Simulation summary

We ran PBEsol ΔSCF on r2SCAN+rVV10 geometries on a surface In atom (bonded to 3 P, and to N of the adsorbate; 0.4 Å below the adsorbate-free surface's top heavy atom) beside intact adsorbed pyridine on bare InP (110) substrate (adsorbed at a surface density of 0.68 × 10¹⁴ per cm²) (remark: its lab check passed, but had no case like this) and found that its indium 3d5/2 core-electron binding energy shift (ΔCEBE) from the same level in the substrate is 0.02 eV.